Calculated properties

compound  system  functional  remark  IR band intensity per simulation cell (electric field along the surface normal) [km/mol]
Si(110) with adsorbed H covering the rest of the surface  band of the Si-H stretch of SiH bonded to Ge and two Si (one mode per cell) at the reacting site after the step GeH3* → GeH* + H2(g) (at two bonded surface atoms (Ge-GeH3 and Ge-H)), A_cell = 1.3 nm²  r²SCAN+rVV10  not checked against measurements; this method's intensities are noisy on Si and Ge, and weak ones by twofold or more; the product may have lower forms  4.8
(101)-oriented alpha-cristobalite SiO2 with 4.9 Q3 Si-OH surface sites per nm²  band of the rock of CH3 bonded to C (mixed with the antisymmetric N-C stretch of CH3 bonded to N; the highest in wavenumber of 4 such; one mode per cell) at the reacting site after the step O-H* + Mo(NtBu)2(NMe2)2 → O-Mo(NtBu)2(NMe2)* + HNMe2, A_cell = 1.6 nm²  r²SCAN+rVV10  not checked against measurements; the product may have lower forms  0.9